First-principles data

Crystal, Symmetry, Functional, Result, expt.
cubic FeZrF6, -, r2SCAN, ρ 3.22 g/cc; ΔE vs. competing phases 27 meV atom⁻¹; E_coh 5.34 eV/atom, -
lithium praseodymium oxide (Li5PrO4), "C2/m, no. 12", r2SCAN, formation energy from the elements -2.29 eV/atom, -
chalcopyrite ZnGeN2, -, HSE06, calculated energy gap 3.02 eV, ZnGeN2 (Pna21): band gap 3.2 eV
rubidium gold bromide (RbAuBr3), "I4/mmm, no. 139", HSE06, calculated direct band gap 0.87 eV, -